First-principles data

- cubic Y2O3 [Ia-3], Hf on Y's site next to interstitial H, charge -1, spin 1/2, on the Y site with 6 O at a mean 2.28 Å, about C1 symmetry, nucleus: Y with 6 O at 2.25 to 2.38 Å, 3.8 Å from the atom with the most spin: HSE (remark: hardly checked against measurements for such a metal; the orbital term is left out, and may be large; the isotropic part lacks core polarization) ⁸⁹Y hyperfine A-tensor eigenvalue of smallest magnitude -27.9 MHz, intermediate-magnitude principal component of A(⁸⁹Y) -29.1 MHz, ⁸⁹Y HFC principal value (largest in magnitude) -38.6 MHz